ordered NbAs0.5P0.5 (No. 8), +3% uniaxial strain along [001]
functional: PBEsol
atomic volume: 16.5 Å³ per atom